Compound; Space group; Case; Functional; Remark; Result
TeSe5; C2, monoclinic; -; DFT-PBEsol; doubtful: the gap is so narrow that the bands may be inverted; hole mass (harmonic mean over directions) 0.170 m_e
ordered Sn2.5Si0.5N4; R-3m, rhombohedral; -; DFT-PBEsol; -; "hole mass (harmonic mean over directions) 0.782 m_e; shear modulus (Hill average) 107.7 GPa; Young's modulus (Hill average) 271.6 GPa; highest zone-centre vibration of the computed cell 761.7 cm⁻¹; energy of mixing from Si3N4 and Sn3N4 in the Fd-3m structure 81.59 meV/atom; Poisson's ratio (Hill average) 0.261"
CaMg2AsP; Cmmm, orthorhombic; -; DFT (LDA); doubtful: the gap is so narrow that the bands may be inverted; hole mass (harmonic mean over directions) 0.416 m_e
Cd4ZnSe4Te; C2, monoclinic; -; DFT (r2SCAN); -; hole mass (harmonic mean over directions) 0.259 m_e
WMoSSe3; P2/m, monoclinic; two-dimensional (2D) nanosheet, layer count 2; optB88-vdW; -; hole mass (harmonic mean over directions) 1.585 m_e
YLuSb2O8; C2, monoclinic; -; DFT-PBEsol; -; "hole mass (harmonic mean over directions) 3.234 m_e; shear modulus (Hill average) 79.59 GPa; Young's modulus (Hill average) 204.2 GPa; highest zone-centre vibration of the computed cell 717.8 cm⁻¹; Poisson's ratio (Hill average) 0.282; longitudinal speed of sound in a polycrystal 6.013 km/s"
Ge3Se5O; P1, triclinic; -; DFT-PBEsol; -; "hole mass (harmonic mean over directions) 0.868 m_e; energy of mixing from GeO2 and GeSe2 in the P3121 structure 36.48 meV/atom"
zinc carbodiimide; R-3m, rhombohedral; -; hybrid DFT (HSE06); doubtful; hole mass (harmonic mean over directions) 0.832 m_e
RbKBi2O4; C2, monoclinic; -; DFT (r2SCAN); -; hole mass (harmonic mean over directions) 1.416 m_e
Pb6S2TeSe3; Cm, monoclinic; -; DFT-PBEsol; doubtful: the gap is so narrow that the bands may be inverted; hole mass (harmonic mean over directions) 0.099 m_e
W3Mo2S5Se5; Cm, monoclinic; two-dimensional (2D) nanosheet, 1L; rVV10; -; hole mass (harmonic mean over directions) 0.523 m_e
Ca5MgS6; C2/m, monoclinic; -; SG4; -; hole mass (harmonic mean over directions) 0.487 m_e
K2Na2ThO4; C2/m; -; rMS-RPBEl; doubtful; hole mass (harmonic mean over directions) 4.202 m_e
K2MnH6; Fm-3m; -; MS0; doubtful; hole mass (harmonic mean over directions) 3.228 m_e
InGaAl3P5; R3m, rhombohedral; -; DFT-PBEsol; -; hole mass (harmonic mean over directions) 0.327 m_e
Al2Te2ClI; P1, triclinic; -; r2SCAN+rVV10; -; hole mass (harmonic mean over directions) 0.692 m_e